Relaxed structures from a DFT study of Cu on Sb's site in BiSbTe3 (P2/m)

They can include metastable forms and reference structures, such as a clean host or a free molecule. Learned potentials proposed many of the starting structures, and made any amorphous part.

A periodic cell (Bi10CuSb9Te30, charge -2), relaxed in DD-RSH-CAM:
50
Lattice="-7.5259 8.6777 0.0044 5.0161 4.3389 10.3884 2.5098 8.6777 -10.3928" pbc="T T T"
Sb 1.246 10.904 -8.359
Bi -2.512 13.06 -8.308
Te 0.109 8.661 -6.676
Te 0.095 12.984 -6.694
Te 3.713 10.863 -6.597
Te -3.758 15.192 -6.581
Te -1.348 10.83 -3.791
Te -1.191 6.533 -3.74
Te 2.458 8.606 -3.709
Te 2.432 13.075 -3.652
Te -1.186 15.174 -3.735
Te -5.106 13.031 -3.65
Cu 1.19 10.82 -3.173
Sb 1.29 6.549 -2.018
Bi -2.457 8.699 -2.01
Bi -2.487 12.952 -2.031
Bi 4.97 12.993 -2.001
Sb 1.241 15.111 -1.993
Bi -2.535 17.334 -2.024
Sb -6.295 10.822 -1.948
Te -0.001 4.337 0.036
Te -3.767 6.504 0.044
Te 3.741 6.51 0.016
Te -7.5 8.678 0.009
Te -3.752 10.851 0.025
Te 0.024 13.007 0.049
Te 3.777 15.181 0.018
Te -0.001 17.352 0.04
Te -0.007 8.674 0.053
Te 3.822 10.853 0.067
Sb -1.184 6.615 1.906
Sb 6.211 10.823 1.949
Sb -1.174 15.108 1.902
Sb -1.216 10.844 1.983
Bi 2.517 4.357 2.054
Bi -5.054 8.667 2.078
Bi 2.559 8.691 2.087
Bi 2.518 13.032 2.07
Te -2.379 8.678 3.683
Te 5.125 8.699 3.704
Te -2.392 12.996 3.686
Te 1.147 15.177 3.747
Te 1.231 6.533 3.759
Te 1.203 10.854 3.786
Te 3.812 6.498 6.663
Te -0.095 8.675 6.745
Te -3.728 10.835 6.662
Te -0.116 13.015 6.767
Bi 2.522 8.672 8.384
Sb -1.285 10.83 8.448

A periodic cell (Bi10CuSb9Te30, charge -1, net moment 1 μB), relaxed in DD-RSH-CAM:
50
Lattice="-7.5259 8.6777 0.0044 5.0161 4.3389 10.3884 2.5098 8.6777 -10.3928" pbc="T T T"
Sb 1.24 10.897 -8.339
Bi -2.513 13.059 -8.292
Te 0.109 8.655 -6.66
Te 0.091 12.977 -6.685
Te 3.709 10.856 -6.593
Te -3.759 15.189 -6.569
Te -1.18 6.532 -3.768
Te -1.352 10.832 -3.831
Te -1.181 15.18 -3.762
Te 2.45 8.606 -3.713
Te -5.107 13.026 -3.663
Te 2.442 13.089 -3.678
Cu 1.187 10.836 -3.215
Bi -2.477 12.952 -2.057
Sb 1.286 6.535 -2.028
Bi -2.452 8.696 -2.043
Sb -6.289 10.816 -1.965
Bi 4.975 12.996 -2.011
Sb 1.243 15.114 -2.012
Bi -2.527 17.336 -2.045
Te -0.008 4.319 0.038
Te -3.772 6.501 0.039
Te 3.734 6.51 0.003
Te -7.497 8.68 0.015
Te -3.74 10.846 0.021
Te 0.04 13.017 0.026
Te 3.775 15.184 0.013
Te 0.007 17.361 0.044
Te -0.015 8.657 0.053
Te 3.841 10.862 0.078
Sb -1.19 6.616 1.911
Sb -1.181 15.109 1.897
Sb -1.219 10.845 1.992
Sb 6.218 10.823 1.966
Bi 2.511 4.359 2.054
Bi -5.057 8.663 2.086
Bi 2.555 8.684 2.082
Bi 2.521 13.026 2.079
Te -2.379 8.688 3.679
Te 5.128 8.675 3.696
Te -2.394 12.995 3.679
Te 1.126 15.171 3.737
Te 1.237 6.528 3.751
Te 1.214 10.839 3.786
Te -3.734 10.846 6.642
Te 3.821 6.506 6.658
Te -0.091 8.693 6.731
Te -0.109 13.011 6.749
Bi 2.523 8.672 8.366
Sb -1.286 10.831 8.428

A periodic cell (Bi10CuSb9Te30), relaxed in DD-RSH-CAM:
50
Lattice="-7.5259 8.6777 0.0044 5.0161 4.3389 10.3884 2.5098 8.6777 -10.3928" pbc="T T T"
Bi -2.504 12.994 -8.39
Sb 1.242 10.909 -8.314
Te 0.034 12.953 -6.671
Te 0.067 8.671 -6.619
Te 3.697 10.857 -6.597
Te -3.82 15.168 -6.618
Te -1.199 6.518 -3.758
Te -1.171 15.171 -3.767
Te 2.379 8.61 -3.689
Te -5.081 13.002 -3.676
Te 2.414 13.114 -3.691
Te -0.982 10.825 -3.597
Cu 1.501 10.855 -2.428
Bi -2.425 12.991 -2.073
Bi 4.983 12.993 -2.093
Sb 1.266 6.467 -2.03
Bi -2.417 8.694 -2.004
Sb -6.289 10.792 -1.956
Sb 1.259 15.194 -1.993
Bi -2.545 17.356 -2.049
Te 3.378 10.857 -0.368
Te -3.787 6.508 0.023
Te 3.741 6.493 -0.019
Te -3.761 10.843 0.028
Te 3.761 15.182 0.009
Te -0.038 17.372 0.005
Te -0.029 4.31 0.052
Te -0.042 8.623 0.085
Te -0.011 13.036 0.061
Sb -1.211 6.593 1.938
Sb -1.207 15.109 1.898
Bi -5.048 8.716 2.005
Bi 2.551 8.718 2.027
Sb -1.245 10.842 2.009
Bi 2.481 13.001 2.043
Bi 2.494 4.369 2.057
Sb 6.313 10.848 2.177
Te 1.242 6.573 3.733
Te -2.441 8.672 3.686
Te 5.11 8.692 3.736
Te -2.413 13.005 3.688
Te 1.16 15.138 3.7
Te 1.199 10.829 3.773
Te 3.84 6.532 6.623
Te -3.737 10.848 6.613
Te -0.103 8.7 6.728
Te -0.075 13.032 6.745
Bi 2.527 8.661 8.345
Sb -1.29 10.868 8.44
Te 5.002 4.344 10.363
